| compound | symmetry | theory | computed band gap [eV] |
|---|---|---|---|
| rhombohedral LuNa3Cl6 | R3, #146 | DFT-PBEsol | 5.4 |
| orthorhombic LiYBaTe3 | Cmcm, #63 | BLYP | 1.2 |